DFT results

crystal	space group	case	functional	result	experiment
CrTiO$_{4}$	#109	-	DFT (PBE)	maximum on-site magnetic moment 1.68 μB; magnetization 0.38 T; unsigned degree of spin polarisation at E$_{F}$ 100 %; energy of the lowest non-ferromagnetic order relative to the ferromagnetic state 32 meV per magnetic atom	-
SiO$_{2}$ (silica)	#122	-	r2SCAN meta-GGA	calculated band gap E$_{g}$ 6.55 eV	SiO2 (amorphous): band gap = 8.9 eV (approximate)
CuBS2	P21/c	-	r2SCAN meta-GGA	ρ 3.88 g/cc; formation energy ΔE$_{cp}$ relative to the most competing phases 126 meV/atom; E$_{coh}$ per atom 4.30 eV/atom	-
Ba2ThTiO6	Fm-3m	-	r2SCANh	E$_{f}$ -3.50 eV/atom	-
RbKPd$_{2}$F$_{6}$	#225	-	r2SCAN meta-GGA	volume 15.7 A^3/atom	-
BaRuP	P4/nmm	-	r2SCAN+rVV10	E$_{f}$ -0.97 eV/atom	-
In$_{3}$GaS$_{4}$	#160	-	r2SCAN meta-GGA	volume 26.2 A^3/atom	-
MoSI	#2	-	HSE06 hybrid DFT	calculated band gap E$_{g}$ 0.59 eV	-
AgCuF$_{8}$	#12	-	DFT (PBE)	calculated band gap E$_{g}$ 0.11 eV	-
Sr$_{2}$CoO$_{3}$Cl	#59	-	r2SCAN meta-GGA	net magnetic moment μ 0.00 μB/atom	-
CsFeO$_{2}$	#122	transition: Néel	PBE force theorem	Curie–Weiss temperature from the magnetic force theorem -2095 K; magnon bandwidth W (force theorem) 366 meV; spin-wave velocity c from force-theorem calculations 117.1 km s⁻¹	-
CsSnAs	#186	-	HSE06 hybrid DFT	calculated E$_{g}$ (direct) 0.65 eV	-
InBr$_{3}$ (indium(III) bromide)	#12	-	DFT (PBE)	ρ 3.89 g/cc; formation energy ΔE$_{cp}$ relative to the most competing phases -239 meV/atom; E$_{coh}$ per atom 2.46 eV/atom	InBr3 (monoclinic, C2/m): density = 4.74 g/cm³
FeTlO2	No. 46	-	r2SCAN+U	maximal altermagnetic spin-splitting energy 0.26 eV; average AM spin splitting 0.040 eV; energy by which the lowest altermagnetic ordering is favored over its best non-AM competitor 70.9 meV per magnetic atom	-
TlAlI4	I-42m	-	DFT (PBE)	ρ 4.23 g/cc; formation energy ΔE$_{cp}$ relative to the most competing phases 7 meV/atom; E$_{coh}$ per atom 2.50 eV/atom	-
Mn$_{2}$TiRuO$_{6}$	#1	-	r2SCAN+U	volume 10.9 A^3/atom	-
HgNiF6	R-3	-	r2SCAN meta-GGA	E$_{f}$ -1.70 eV/atom	-
NaSrAu$_{2}$Sb$_{2}$	#156	spin-unpolarized	r2SCAN+rVV10	volume 25.3 A^3/atom	-
LuTaO$_{4}$ (lutetium tantalate)	#88	-	r2SCANh	calculated band gap E$_{g}$ 5.82 eV	-
Re$_{2}$BeB$_{2}$	#65	-	r2SCAN meta-GGA	ρ 13.97 g/cc; formation energy ΔE$_{cp}$ relative to the most competing phases 170 meV/atom; E$_{coh}$ per atom 6.50 eV/atom; N(E$_{F}$) 0.26 per eV per atom	-
Cs$_{2}$HgTcBr$_{6}$	#225	-	r2SCAN meta-GGA	ρ 4.63 g/cc; formation energy ΔE$_{cp}$ relative to the most competing phases 64 meV/atom; E$_{coh}$ per atom 2.77 eV/atom	-
cubic strontium ferrate(IV)	-	-	PBE+U	volume 11.8 A^3/atom	-
PbBi2Se4	R-3m	-	r2SCAN+rVV10	calculated E$_{g}$ (direct) 0.70 eV	band gap = 0.32 eV
Tl$_{4}$CaO$_{3}$	#156	-	r2SCAN+rVV10	net magnetic moment μ 0.00 μB/atom	-
BeV$_{2}$O$_{6}$	#139	-	r2SCAN+U	volume 22.7 A^3/atom	-
Tl2NiFeCl6	P4/mmm	-	r2SCAN+U+rVV10	ρ 5.32 g/cc	-
Na$_{2}$PtS$_{3}$	#12	-	HSE06 hybrid DFT	volume 19.1 A^3/atom	-
NaBiS2	C2/c	-	HSE06+D3	E$_{f}$ -0.86 eV/atom	-
RbCoO2	Cmce	-	HSE06 hybrid DFT	calculated E$_{g}$ (direct) 1.28 eV	-
AgCu$_{3}$Cl$_{4}$	#12	-	r2SCAN meta-GGA	E$_{f}$ -0.54 eV/atom	-
Fe2GaAl3	P4mm	-	r2SCAN meta-GGA	volume 12.8 A^3/atom	-
Ba$_{2}$BiScO$_{6}$	#225	-	r2SCAN meta-GGA	net magnetic moment μ 0.00 μB/atom	-